Computed values

* Hf3CuO in Cmcm: r²SCAN crystal density 12.97 g/cm³, E_compound − E_competing phases 31 meV atom⁻¹, crystal binding energy relative to isolated atoms 6.37 eV atom⁻¹, DOS at E_F 0.77 per eV per atom